{"compound": "cubic Ir3Pa(110) surface", "space_group": "Pm-3m", "method": "DFT (r2SCAN)", "E_vac − EF [eV]": 4.0}